crystal; case; method; remark; result
pristine Si(001)(2×1); reaction Si3H8(g) → SiH(SiH3)2* + H* (dissociative adsorption) at facing atoms of two dimer rows (bare Si and bare Si), simulation cell of area 2.36 nm²; HSE06-D3(BJ)//r2SCAN+rVV10; "a state with two lone dangling bonds may have a lower, spin-polarized form; its k-points omit Γ, so the gap may be too wide"; calculated electronic gap of the thin slab model with its surface states after reaction and before any product desorbs 0.93 eV
α-cristobalite SiO2(101) with 4.9 single silanols per nm²; "reaction Zr-O-H* + InMe3 → Zr-O-InMe2* + CH4 (next cycle's ligand exchange; following O-H* + ZrCl4 → O-ZrCl3* + HCl and then O-ZrCl3* + H2O → O-ZrCl2(OH)* + HCl and then O-ZrCl2(OH)* + H2O → O-ZrCl(OH)2* + HCl and then O-ZrCl(OH)2* + H2O → O-Zr(OH)3* + HCl; the grafted Zr is bonded to one O and one OH of the surface), 1.63 nm² cell"; HSE06-D3(BJ)//r2SCAN+rVV10; other bonds change too; "calculated energy gap of the reacted thin slab including surface states once any gaseous product has left 5.75 eV; vacuum-referenced highest occupied level of the reacted slab once any volatile product has desorbed -6.94 eV; energy of the slab's lowest unoccupied state relative to the vacuum level after reaction and removal of any gas-phase product -1.19 eV"